First-principles data

Formula; Space group; System; Method; Remark; Result
Mn3Nb2V; I4/mmm, #139; -; MACE-MPA-0 (machine-learned potential); without LO-TO splitting; highest zone-center phonon frequency 294 cm-1
Ga3ZnPt4Y2; P-4m2, #115; -; r2SCAN+rVV10; doubtful: it includes the strain energy of another functional's geometry; formation energy -1.02 eV/atom
Lu2ScAlO6; C2/m; +3% uniaxial strain along [010]; PBEsol; -; mean electron effective mass 0.55 m_e
Cd3MgS3Se; Pmmm, #47; -0.75% isotropic strain within the (100) plane; PET-MAD-S 1.6 (machine-learned potential); -; volume 20.1 Å³/atom